Relaxed structures from a DFT study of C on B's site at the perfect screw dislocation in BN (F-43m)

They can include metastable forms and reference structures, such as a clean host or a free molecule. Learned potentials proposed many of the starting structures, and made any amorphous part.

The defect in the perfect supercell (B287CN288, charge -1), relaxed in r2SCAN:
576
Lattice="13.2641 -12.5055 0 13.2641 12.5055 0 0 0 10.2107" pbc="T T T"
N 13.266 -10.942 0.001
B 14.74 -10.421 0
N 10.317 -8.861 0.001
B 11.791 -8.338 0
N 7.369 -6.776 0.001
N 11.792 -6.775 -0.001
B 8.843 -6.255 0
N 8.843 -4.692 -0.001
B 5.896 -4.17 0
B 19.16 -4.154 0.016
N 5.896 -2.607 0
N 19.158 -2.604 0.002
N 23.583 -2.605 0.001
B 2.95 -2.084 0.001
B 7.37 -2.086 -0.001
B 16.208 -2.081 -0.001
B 20.62 -2.088 0.021
N 2.949 -0.521 0
N 16.21 -0.52 -0.001
N 25.056 -0.522 0.002
B 0.004 0.001 0.002
B 4.423 -0.001 -0.001
B 17.681 0.002 0.001
B 22.107 -0.004 0.004
N 13.263 1.564 -0.001
N 17.684 1.563 0.001
N 22.106 1.557 0.001
B 14.736 2.085 0
B 19.158 2.082 0.002
B 23.581 2.082 0.002
N 14.737 3.648 0
N 19.159 3.645 0.001
B 11.791 4.167 -0.001
B 16.211 4.168 0.001
B 20.633 4.166 0.001
N 16.211 5.731 0.001
B 13.266 6.253 0.001
B 17.686 6.252 0.001
N 13.265 7.817 0.001
N 17.686 7.815 0.001
B 14.741 8.337 0.002
N 14.74 9.9 0.002
B 11.8 10.425 0.003
B 12.529 -10.421 1.277
N 12.529 -8.859 1.276
N 16.951 -8.857 1.274
B 9.58 -8.339 1.277
B 14.003 -8.337 1.275
N 9.58 -6.776 1.276
N 14.004 -6.773 1.274
N 18.425 -6.772 1.273
B 6.632 -6.255 1.277
B 11.054 -6.254 1.276
B 15.477 -6.252 1.274
N 6.633 -4.691 1.277
N 11.054 -4.691 1.275
N 15.479 -4.688 1.272
N 19.896 -4.685 1.275
B 8.106 -4.17 1.276
B 12.527 -4.169 1.274
B 16.95 -4.165 1.276
B 21.352 -4.154 1.284
N 3.686 -2.606 1.277
N 8.106 -2.607 1.275
N 12.527 -2.605 1.274
N 16.948 -2.604 1.275
N 21.367 -2.604 1.279
B 5.16 -2.086 1.276
B 9.58 -2.086 1.275
B 13.999 -2.083 1.275
B 18.415 -2.079 1.282
B 22.846 -2.08 1.282
N 0.738 -0.521 1.277
N 5.159 -0.522 1.276
N 9.579 -0.522 1.275
N 13.999 -0.52 1.275
N 18.42 -0.521 1.277
N 22.843 -0.523 1.279
B 2.213 0 1.277
B 6.633 -0.002 1.275
B 11.053 -0.001 1.275
B 15.472 0.002 1.276
B 19.893 -0.001 1.28
B 24.32 0.001 1.279
N 2.212 1.563 1.276
N 6.633 1.562 1.274
N 11.052 1.564 1.275
N 15.473 1.564 1.276
N 19.896 1.559 1.277
N 24.318 1.562 1.278
B 3.686 2.084 1.275
B 8.106 2.081 1.274
B 12.526 2.085 1.275
B 16.947 2.085 1.277
B 21.369 2.082 1.278
N 8.106 3.648 1.273
N 12.526 3.649 1.276
N 16.948 3.647 1.277
N 21.37 3.644 1.277
B 5.159 4.167 1.274
B 9.577 4.168 1.272
B 14 4.169 1.277
B 18.422 4.167 1.277
N 9.574 5.743 1.267
N 14 5.733 1.277
N 18.422 5.73 1.277
B 6.63 6.25 1.277
B 11.053 6.255 1.273
B 15.475 6.253 1.277
N 11.043 7.819 1.27
N 15.475 7.816 1.278
B 12.529 8.34 1.276
B 16.95 8.336 1.278
N 12.528 9.901 1.278
B 14.005 10.422 1.278
N 16.213 -6.773 2.55
N 5.896 3.648 2.55
N 10.314 3.652 2.549
N 7.368 5.733 2.549
B 8.839 6.254 2.55
N 8.839 7.819 2.542
N 13.265 -10.942 2.553
B 14.739 -10.421 2.553
N 10.317 -8.86 2.553
N 14.739 -8.858 2.551
B 11.791 -8.337 2.553
B 16.212 -8.337 2.551
N 7.369 -6.776 2.553
N 11.792 -6.775 2.552
B 8.843 -6.255 2.553
B 13.265 -6.253 2.551
B 17.684 -6.252 2.551
N 8.843 -4.691 2.552
N 13.265 -4.69 2.55
N 17.686 -4.688 2.55
B 5.896 -4.17 2.553
B 10.317 -4.17 2.551
B 14.738 -4.167 2.55
B 19.153 -4.164 2.557
N 5.896 -2.607 2.553
N 10.317 -2.607 2.551
N 14.737 -2.605 2.55
N 19.156 -2.603 2.554
N 23.579 -2.604 2.554
B 2.949 -2.085 2.553
B 7.37 -2.086 2.552
B 11.79 -2.085 2.551
B 16.207 -2.082 2.552
B 20.628 -2.079 2.559
N 2.949 -0.521 2.553
N 7.369 -0.522 2.551
N 11.789 -0.521 2.551
N 16.21 -0.52 2.552
N 20.631 -0.521 2.555
N 25.055 -0.521 2.555
B 0.002 0.001 2.554
B 4.423 -0.001 2.552
B 8.843 -0.002 2.551
B 13.262 0.001 2.551
B 17.682 0.003 2.554
B 22.107 0.001 2.556
N 4.422 1.563 2.551
N 8.842 1.563 2.55
N 13.262 1.564 2.552
N 17.684 1.563 2.553
N 22.107 1.562 2.555
B 5.896 2.082 2.551
B 10.315 2.084 2.55
B 14.736 2.085 2.553
B 19.158 2.084 2.554
B 23.581 2.084 2.554
N 14.736 3.648 2.553
N 19.159 3.646 2.554
B 7.368 4.167 2.551
B 11.789 4.17 2.551
B 16.211 4.169 2.553
B 20.633 4.167 2.554
N 11.786 5.735 2.551
N 16.211 5.732 2.554
B 13.263 6.254 2.553
B 17.686 6.252 2.554
N 13.26 7.817 2.553
N 17.686 7.815 2.554
B 10.315 8.341 2.552
B 14.738 8.338 2.554
N 14.738 9.9 2.554
B 11.793 10.424 2.555
B 12.529 -10.421 3.83
N 12.528 -8.859 3.829
N 16.949 -8.858 3.827
B 9.58 -8.338 3.83
B 14.002 -8.337 3.828
N 9.58 -6.776 3.829
N 14.002 -6.774 3.827
N 18.422 -6.773 3.826
B 6.632 -6.255 3.83
B 11.054 -6.254 3.828
B 15.474 -6.252 3.827
N 6.633 -4.691 3.829
N 11.054 -4.691 3.828
N 15.475 -4.689 3.826
N 19.894 -4.688 3.827
B 8.106 -4.17 3.829
B 12.527 -4.169 3.827
B 16.944 -4.166 3.827
B 21.363 -4.164 3.829
N 3.685 -2.606 3.83
N 8.106 -2.607 3.828
N 12.527 -2.606 3.827
N 16.946 -2.604 3.827
N 21.368 -2.604 3.83
B 5.159 -2.086 3.829
B 9.58 -2.086 3.828
B 13.999 -2.083 3.827
B 18.416 -2.08 3.829
B 22.843 -2.081 3.831
N 0.738 -0.521 3.83
N 5.159 -0.522 3.828
N 9.579 -0.522 3.827
N 13.999 -0.52 3.828
N 18.42 -0.52 3.829
N 22.843 -0.521 3.831
B 2.212 0 3.829
B 6.633 -0.002 3.828
B 11.052 0 3.827
B 15.472 0.002 3.828
B 19.893 0.003 3.83
B 24.319 0.001 3.831
N 2.212 1.563 3.829
N 6.632 1.563 3.827
N 11.052 1.565 3.827
N 15.473 1.564 3.829
N 19.895 1.562 3.831
N 24.318 1.562 3.831
B 3.685 2.083 3.828
B 8.105 2.083 3.827
B 12.525 2.085 3.828
B 16.946 2.085 3.83
B 21.369 2.084 3.831
N 8.105 3.648 3.826
N 12.524 3.65 3.828
N 16.948 3.647 3.83
N 21.37 3.645 3.83
B 5.158 4.167 3.827
B 9.577 4.17 3.827
B 13.999 4.17 3.829
B 18.422 4.167 3.83
N 9.576 5.736 3.827
N 13.998 5.733 3.83
N 18.422 5.73 3.83
B 6.629 6.252 3.826
B 11.05 6.255 3.829
B 15.474 6.253 3.83
N 11.048 7.818 3.83
N 15.473 7.816 3.83
B 12.526 8.339 3.83
B 16.949 8.336 3.83
N 12.527 9.901 3.831
B 14.003 10.422 3.83
N 13.265 -10.943 5.106
B 14.739 -10.421 5.105
N 10.317 -8.86 5.106
N 14.739 -8.858 5.104
B 11.791 -8.338 5.105
B 16.212 -8.337 5.103
N 7.369 -6.776 5.106
N 11.791 -6.775 5.105
N 16.213 -6.773 5.103
B 8.843 -6.255 5.106
B 13.265 -6.253 5.104
B 17.683 -6.253 5.101
N 8.843 -4.691 5.105
N 13.265 -4.69 5.104
N 17.685 -4.688 5.102
B 5.896 -4.17 5.106
B 10.317 -4.17 5.104
B 14.737 -4.168 5.103
B 19.152 -4.165 5.098
N 5.896 -2.607 5.105
N 10.317 -2.607 5.104
N 14.736 -2.605 5.104
N 19.156 -2.604 5.104
N 23.579 -2.605 5.108
B 2.949 -2.085 5.106
B 7.37 -2.086 5.104
B 11.789 -2.085 5.104
B 16.207 -2.082 5.103
B 20.627 -2.08 5.101
N 2.949 -0.522 5.105
N 7.369 -0.522 5.104
N 11.789 -0.521 5.103
N 16.209 -0.52 5.105
N 20.631 -0.522 5.107
N 25.055 -0.522 5.107
B 0.002 0.001 5.106
B 4.423 -0.001 5.104
B 8.843 -0.002 5.103
B 13.262 0.001 5.104
B 17.681 0.002 5.105
B 22.106 0.001 5.106
N 4.422 1.563 5.104
N 8.842 1.563 5.103
N 13.262 1.564 5.104
N 17.684 1.563 5.106
N 22.107 1.561 5.108
B 5.895 2.082 5.103
B 10.315 2.084 5.104
B 14.736 2.085 5.105
B 19.158 2.083 5.107
B 23.581 2.084 5.107
N 5.895 3.647 5.103
N 14.736 3.648 5.105
N 19.159 3.645 5.107
N 10.314 3.651 5.104
B 7.367 4.166 5.102
B 11.788 4.169 5.105
B 16.211 4.169 5.106
B 20.633 4.167 5.107
N 7.367 5.733 5.104
N 11.785 5.735 5.107
N 16.211 5.732 5.106
B 8.838 6.253 5.105
B 13.262 6.254 5.107
B 17.686 6.252 5.106
N 8.839 7.818 5.115
N 13.259 7.817 5.108
N 17.686 7.815 5.106
B 10.314 8.34 5.108
B 14.738 8.337 5.107
N 14.738 9.9 5.107
B 11.792 10.423 5.107
B 12.529 -10.421 6.382
N 12.528 -8.859 6.382
N 16.95 -8.857 6.38
B 9.58 -8.339 6.383
B 14.003 -8.337 6.381
N 9.58 -6.776 6.382
N 14.003 -6.773 6.38
N 18.424 -6.772 6.379
B 6.632 -6.255 6.383
B 11.054 -6.254 6.381
B 15.476 -6.252 6.379
N 6.633 -4.691 6.382
N 11.054 -4.691 6.381
N 15.478 -4.688 6.38
N 19.894 -4.687 6.378
B 8.106 -4.17 6.381
B 12.527 -4.169 6.38
B 16.948 -4.165 6.378
B 21.35 -4.157 6.373
N 3.685 -2.606 6.382
N 8.106 -2.607 6.381
N 12.527 -2.606 6.38
N 16.947 -2.604 6.38
N 21.366 -2.606 6.382
B 5.16 -2.086 6.381
B 9.58 -2.086 6.38
B 13.999 -2.083 6.38
B 18.414 -2.079 6.375
B 22.845 -2.081 6.38
N 0.738 -0.521 6.383
N 5.159 -0.522 6.381
N 9.579 -0.522 6.38
N 13.999 -0.52 6.38
N 18.42 -0.521 6.382
N 22.843 -0.524 6.384
B 2.213 0 6.382
B 6.633 -0.002 6.38
B 11.053 -0.001 6.38
B 15.472 0.001 6.381
B 19.893 -0.002 6.382
B 24.32 0 6.383
N 2.212 1.563 6.381
N 6.633 1.562 6.38
N 11.052 1.563 6.38
N 15.473 1.564 6.381
N 19.896 1.558 6.385
N 24.318 1.561 6.383
B 3.686 2.084 6.38
B 8.106 2.081 6.379
B 12.526 2.084 6.38
B 16.946 2.085 6.382
B 21.37 2.082 6.384
N 8.105 3.647 6.379
N 12.525 3.648 6.381
N 16.948 3.647 6.383
N 21.37 3.644 6.384
B 5.158 4.167 6.378
B 9.577 4.166 6.382
B 14 4.169 6.382
B 18.422 4.167 6.383
N 9.573 5.741 6.388
N 13.999 5.732 6.382
N 18.422 5.73 6.383
B 6.628 6.249 6.375
B 11.052 6.253 6.385
B 15.475 6.253 6.382
N 11.041 7.818 6.391
N 15.474 7.816 6.383
B 12.528 8.339 6.386
B 16.95 8.336 6.382
N 12.527 9.9 6.384
B 14.004 10.422 6.383
B 19.158 -4.155 7.637
B 20.62 -2.09 7.641
N 13.265 -10.943 7.659
B 14.74 -10.421 7.658
N 10.317 -8.861 7.659
N 14.741 -8.857 7.657
B 11.791 -8.338 7.658
B 16.214 -8.336 7.656
N 7.369 -6.777 7.659
N 11.791 -6.775 7.657
N 16.217 -6.771 7.656
B 8.843 -6.255 7.658
B 13.265 -6.253 7.657
B 17.689 -6.251 7.654
N 8.843 -4.692 7.658
N 13.266 -4.69 7.656
N 17.697 -4.687 7.659
B 5.896 -4.17 7.658
B 10.317 -4.17 7.657
B 14.738 -4.167 7.656
N 5.896 -2.607 7.658
N 10.317 -2.607 7.657
N 14.737 -2.604 7.656
N 19.157 -2.605 7.655
N 23.582 -2.607 7.662
B 2.95 -2.085 7.659
B 7.37 -2.086 7.657
B 11.79 -2.085 7.656
B 16.208 -2.082 7.656
N 2.949 -0.521 7.658
N 7.369 -0.523 7.656
N 11.789 -0.521 7.656
N 16.21 -0.52 7.657
N 20.635 -0.536 7.665
N 25.055 -0.523 7.66
B 0.004 0.001 7.659
B 4.423 -0.001 7.657
B 8.843 -0.003 7.656
B 13.262 0 7.656
B 17.681 0.002 7.658
B 22.107 -0.005 7.659
N 4.423 1.563 7.657
N 8.843 1.561 7.655
N 13.263 1.564 7.657
N 17.684 1.562 7.659
N 22.106 1.556 7.661
B 5.896 2.081 7.656
B 10.316 2.081 7.656
B 14.736 2.085 7.658
B 19.158 2.082 7.66
B 23.581 2.081 7.66
N 5.896 3.647 7.655
N 10.316 3.647 7.656
N 14.737 3.648 7.658
N 19.159 3.644 7.66
B 7.369 4.159 7.654
B 11.791 4.167 7.657
B 16.211 4.168 7.659
B 20.633 4.166 7.66
N 7.37 5.73 7.656
N 11.789 5.732 7.659
N 16.211 5.731 7.659
B 8.837 6.232 7.667
B 13.266 6.252 7.659
B 17.686 6.252 7.659
N 8.816 7.833 7.703
N 13.264 7.816 7.659
N 17.686 7.815 7.659
B 10.332 8.348 7.67
B 14.741 8.337 7.659
N 14.74 9.9 7.659
B 11.8 10.424 7.66
B 12.529 -10.422 8.935
N 12.528 -8.86 8.934
N 16.953 -8.854 8.932
B 9.58 -8.339 8.935
B 14.003 -8.337 8.933
N 9.58 -6.776 8.934
N 14.004 -6.773 8.933
N 18.434 -6.763 8.931
B 6.632 -6.255 8.935
B 11.054 -6.254 8.934
B 15.477 -6.251 8.932
N 6.633 -4.692 8.935
N 11.054 -4.691 8.933
N 15.48 -4.688 8.932
N 19.948 -4.669 8.931
B 8.106 -4.171 8.934
B 12.528 -4.169 8.933
B 16.95 -4.164 8.931
C 21.369 -4.168 8.934
N 21.368 -2.661 8.937
N 3.686 -2.606 8.935
N 8.106 -2.607 8.933
N 12.527 -2.605 8.932
N 16.949 -2.604 8.933
B 5.16 -2.086 8.934
B 9.58 -2.086 8.933
B 13.999 -2.083 8.932
B 18.415 -2.079 8.934
B 22.865 -2.09 8.937
N 0.739 -0.521 8.935
N 5.159 -0.522 8.934
N 9.579 -0.522 8.932
N 14 -0.52 8.933
N 18.421 -0.522 8.935
N 22.837 -0.536 8.937
B 2.214 0.001 8.935
B 6.633 -0.003 8.933
B 11.053 -0.001 8.932
B 15.472 0.001 8.934
B 19.893 -0.003 8.937
B 24.32 -0.003 8.936
N 2.213 1.564 8.934
N 6.633 1.562 8.932
N 11.053 1.563 8.932
N 15.473 1.564 8.934
N 19.896 1.557 8.936
N 24.316 1.558 8.936
B 3.687 2.084 8.933
B 8.106 2.079 8.932
B 12.526 2.084 8.933
B 16.946 2.085 8.935
B 21.369 2.081 8.936
N 8.106 3.645 8.932
N 12.526 3.648 8.934
N 16.948 3.647 8.935
N 21.37 3.643 8.936
B 5.162 4.168 8.932
B 9.581 4.159 8.932
B 14.001 4.168 8.934
B 18.422 4.167 8.936
N 9.578 5.73 8.933
N 14 5.732 8.935
N 18.422 5.73 8.935
B 6.645 6.235 8.931
B 11.058 6.249 8.934
B 15.476 6.253 8.935
N 11.055 7.818 8.935
N 15.475 7.816 8.935
B 12.537 8.339 8.936
B 16.95 8.336 8.935
N 12.531 9.901 8.936
B 14.007 10.423 8.936
N 14.741 -8.857 10.209
B 16.214 -8.336 10.209
N 16.217 -6.771 10.207
B 13.266 -6.253 10.209
B 17.689 -6.251 10.209
N 13.266 -4.689 10.208
N 17.699 -4.686 10.203
B 10.317 -4.17 10.21
B 14.739 -4.167 10.208
N 10.317 -2.607 10.209
N 14.738 -2.604 10.209
B 11.79 -2.085 10.209
N 7.369 -0.523 10.209
N 11.789 -0.521 10.209
N 20.634 -0.534 10.208
B 8.843 -0.003 10.209
B 13.262 0 10.209
N 4.423 1.563 10.209
N 8.843 1.562 10.209
B 5.896 2.081 10.209
B 10.317 2.081 10.209
N 5.897 3.648 10.208
N 10.316 3.648 10.209
B 7.369 4.159 10.208
N 7.371 5.731 10.206
N 11.789 5.733 10.21
B 8.838 6.235 10.198
N 8.818 7.836 10.165
B 10.334 8.35 10.202
